Computed values

With DFT-LDA, we obtain for NaLi3Cl2I2 in C2 (remark: doubtful: it includes the strain energy of another functional's geometry) an energy of mixing from Li2ClI and Na2ClI in the I-42d structure of -0.155 meV/atom.